[RPBE-D3//r2SCAN+rVV10] AsH3 on α-cristobalite SiO2(101) with 4.9 Si-CH3/nm², non-dissociative adsorption, θ = 0.61 nm⁻² (remark: not checked against measurements): adsorption energy (negative if bound) = -0.21 eV
[r2SCAN with semicore states] amorphous InGaZnO4 of low density (5.53 g/cm³), O atom (bonded to 1 Ga and 3 Zn at 1.96 to 2.11 Å), defect-free, quenched sample 3 (remark: such values missed their lab check; a learned potential made the glass): nuclear quadrupole coupling constant C_Q of ¹⁷O = 1.77 MHz